Calculated properties

Q: What does r2SCAN give for V5Mo3 (space group No. 123)?
A: The interband ε2 (0.5 eV) is 96, the interband ε2 (0.75 eV) is 47, the interband ε2 (1 eV) is 34, the interband ε2 (1.25 eV) is 29, the interband ε2 (1.5 eV) is 30 and the interband ε2 (2 eV) is 28.

Task: estimate the r2SCAN result for VMoMn4 (space group No. 5).
Answer: resistivity times mean free path along worst axis 42.3 ×10⁻¹⁶ Ω m²

Q: What does r²SCAN+U shifted to the HSE06 gap give for MgGe2VO6 (space group No. 14)?
A: The calculated onset above band gap is 0.31 eV, the onset of direct absorption at 10 per μm is 5.39 eV, the direct absorption at 589 nm is 1.6 per μm and the efficiency of an ideal solar cell 0.5 μm thick by direct absorption is 22.2 %.

Q: What does r2SCAN give for NaVIO6 (space group P312)?
A: The field gradient Vzz (Na) is -0.102 ×10²¹ V/m², the field gradient's asymmetry (Na) is 0.29, the quadrupole coupling size (Na) is 0.256 MHz, the highest NQR line (Na) is 0.130 MHz, the field gradient Vzz (V) is -8.18 ×10²¹ V/m² and the field gradient's asymmetry (V) is 0.40.